Formula; Space group; Case; Theory; Remark; Result
In diffusion along the Σ7 (21-30)[0001] symmetric tilt grain boundary in hcp Ru; -; -; DFT-r2SCAN; this method missed its lab check; "energy of the substitutional In above the most stable state of In there 0.00 eV; energy of the pair of substitutional In and a vacancy on Ru sites above the most stable state of In there 0.95 eV; energy of the In interstitial or interstitialcy above the most stable state of In there 1.08 eV"
hydroxylated (1̄11) face of monoclinic-phase HfO₂ bearing 2.3 terminal and 2.3 bridging OH groups per square nanometer; -; "C atom (in C4H13N2OSn; bonded to 3 H and N; one of 4 alike) of the adsorbed product of the step O-Sn(NMe2)3* + H2O → O-Sn(NMe2)2(OH)* + HNMe2 (earlier: Sn(NMe2)4 binds at O-H and loses NMe2 as HNMe2), adsorption density 0.76 nm⁻²"; PBEsol ΔSCF on r2SCAN+rVV10 geometries; "not checked against measurements; the product may have lower forms"; core-level C 1s binding-energy shift (relative to C bonded to 3 H and N in gaseous Sn(NMe2)4) -0.15 eV
ferroelectric LiTaO₃; -; sodium-on-tantalum substitution (Na(Ta)), under the most favourable growth conditions for the dopant, Δμ_Na = -2.69 eV and Δμ_Ta = -8.51 eV relative to the elemental phases; r2SCAN with HSE06 band edges; not checked against measurements; formation energy with Fermi level at valence band top (charge 0) 6.74 eV
amorphous In₂O₃; -; O atom (neighbours In at 2.12 Å (which has 6 O), In at 2.15 Å (6 O), In at 2.21 Å (6 O)), pristine, quenched model 5; HSE06 ΔSCF on r2SCAN geometries; "not checked against measurements; a learned potential made the glass"; core-level O 1s binding-energy shift (relative to its element's mean in the defect-free film) -0.08 eV
amorphous indium gallium zinc oxide with an atomic ratio of In:Ga:Zn = 1:3:6; -; "O atom (bonded to 1 Ga and 3 Zn; 2.57 Å from the defect) at an O vacancy (charge 0; the missing O was bonded to 1 In, 1 Ga and 2 Zn; nearest metals Zn at 1.6 Å, Zn at 1.7 Å, In at 2.2 Å, Ga at 2.4 Å and Zn at 2.8 Å)"; DFT-r2SCAN; "such values missed their lab check; a learned potential made the glass; the sign means little, as η is near 1"; "quadrupole coupling C_Q of ¹⁷O -2.39 MHz; field-gradient asymmetry η 0.97"
reaction SiH₃Cl* → SiH₂Cl* + H* on Co/Si-terminated CoSi(100) precovered with 1.9 (EtCp) per nm²; -; slab area 1.56 × 10⁻¹⁴ cm² per cell; optB88-vdW//rev-vdW-DF2; "not checked against measurements; it may split as it lands"; reaction energy (each species adsorbed separately) 0.12 eV
gas-phase dissociative electron attachment e⁻ + CrO2Et2 → Cr(O)Et2 + O⁻; -; -; ωB97M-V//ωB97X-D3(BJ); "not checked against measurements; unsure, as CCSD(T) disagrees; the double hybrid and the other functionals disagree"; thermochemical threshold energy at 0 K 3.39 eV
H interstitial in amorphous InGaZnO₄ (cooling rate 3 K/ps); -; 168-atom model no. 6, EF = E_CBM, chemical potential from ½H₂; HISS; "a learned potential made the glass; not checked against measurements"; formation energy at the most stable site (charge +1) -1.17 eV
SiCl₃N(CH₃)₂* on Si-terminated HfSi(210) (cell axes b < c < a); -; -; detailed balance with unit sticking on optB88-vdW//rev-vdW-DF2; the same calculation in rev-vdW-DF2 missed its lab check on binding energies; "log10 of the desorption rate constant in s⁻¹ (200 °C) 8.3; log10 of the desorption rate constant in s⁻¹ (300 °C) 10.0; log10 of the desorption rate constant in s⁻¹ (400 °C) 11.2"
rearranged amorphous Si₃N₄ with F and NH; -; one impact of a neutral 25 eV Br atom, normal incidence aimed 1.77 Å from H and 1.30 Å from N, the first 0.7 Å above the top and the second at the top, slab at 0 K, host's highest atom as depth zero with negative values above it; r2SCAN molecular dynamics; "one trajectory, not a mean; a learned potential made the glass"; "kinetic energy of the slab (at 1.2 fs) 0.00 eV; kinetic energy of the slab (at 9.2 fs) 0.01 eV; kinetic energy of the slab (at 17.3 fs) 0.04 eV; kinetic energy of the slab (at 25.4 fs) 0.38 eV; kinetic energy of the slab (at 35.1 fs) 2.76 eV; kinetic energy of the slab (at 46 fs) 6.60 eV"
amorphous ternary oxide containing indium and zinc in a mole ratio of 2 to 1; -; "Zn atom (bonded to 4 O; 3.93 Å from the defect) at an O vacancy (charge +2; the missing O was bonded to 3 In; nearest metals In at 1.9 Å, In at 2.2 Å, In at 2.5 Å, In at 3.0 Å and In at 3.2 Å)"; HSE06 on r2SCAN geometries; "such values missed their lab check; a learned potential made the glass"; quadrupole coupling C_Q of ⁶⁷Zn -13.1 MHz
Ge₄Se₃S; P1̄; rhenium-on-germanium substitution (Re(Ge)), ordered alloy, Wyckoff 2i, site coordination 1 S + 2 Se, d_avg = 2.53 Å; DD-RSH-CAM; "spin-orbit coupling matters here, and is left out; less sure for a partly filled d or f shell"; "transition level above valence band (+1/0) 0.29 eV; transition level below conduction band (+1/0) 1.12 eV; transition level above valence band (0/-1) 0.65 eV; transition level below conduction band (0/-1) 0.77 eV"
SiO₂-capped Si₀.₇₅Ge₀.₂₅(001) pseudomorphically strained to silicon; -; "Si atom (bonded to 4 Si at 2.37 to 2.61 Å; 2.1 Å from the defect's centre; 6.6 Å into the Si0.75Ge0.25 from the interface) at a Ge vacancy (charge -2; 7.7 Å into the Si0.75Ge0.25 from the interface) in a stack"; PBEsol ΔSCF on HSE06 geometries; "atoms' shifts narrowly missed their lab check; one small model of the interface; the alloy is an ordered stand-in; the frozen core made Si's shifts 12% too large in test molecules"; "core-level Si 2p binding-energy shift (relative to the same atom without the defect) -0.79 eV; initial-state part of the Si 2p shift (relative to the same atom without the defect) -0.65 eV; final-state (screening) part of the Si 2p shift (relative to the same atom without the defect) -0.14 eV"
gaseous GaMe3(CO); -; name: carbonyltrimethylgallium; binary-encounter-Bethe (BEB) theory on G0W0 levels//ωB97X-D3(BJ); not checked against measurements; electron energy at the peak of the ionization cross section 76 eV
GaAlSb₂; P4̄m2; rhodium-on-gallium substitution (Rh(Ga)), ordered phase of the alloy; DD-RSH-CAM; "a lower state may be missing; a charge may not be stable"; zero phonon line (electron capture at charge +1) 0.93 eV
orthorhombic GeSe; -; arsenic-on-selenium substitution (As(Se)); DFT-HSE06; "may be too deep; a charge may not be stable; not checked against measurements"; transition level above valence band (0/-1) 0.18 eV